DFT results

compound; space group; theory; remark; total energy with respect to the P213 structure [meV/atom]
FeSi; F-43m, no. 216; WC; doubtful: it includes the strain energy of another functional's geometry; 1331